First-principles data

Crystal, Space group, Case, Theory, Result
MgTi2Pt2, P4/mbm, "(100) surface, 3.8 Å film", r2SCAN meta-GGA, surface energy 2.01 J/m2
Au2 Se1 Si1 Sr1 Te3, P1, -, DFT (PBEsol), hole mass (harmonic mean over directions) 0.441 m_e; shear modulus (Hill average) 8.27 GPa; Young's modulus (Hill average) 22.42 GPa; highest zone-centre vibration of the computed cell 377.3 cm⁻¹; Poisson's ratio (Hill average) 0.355; longitudinal speed of sound in a polycrystal 2.310 km/s